Computed values

## diamond cubic elemental silicon (Fd-3m), substitutional Zn neighboring an interstitial Cu atom (Zn(Si)–Cu(i)), ground-state structure at each charge state q
HSE results
remark: the spin is unsure; a charge isn't stable at this strain
change in formation energy at -2% biaxial strain in the (001) plane in the most favourable orientation (charge +1, Fermi level at the valence band top): 170 meV
change in formation energy at +2% biaxial strain in the (001) plane in the most favourable orientation (charge +1, Fermi level at the valence band top): -18 meV
change in formation energy at -1% strain under uniaxial stress along [110] in the most favourable orientation (charge +1, Fermi level at the valence band top): 67 meV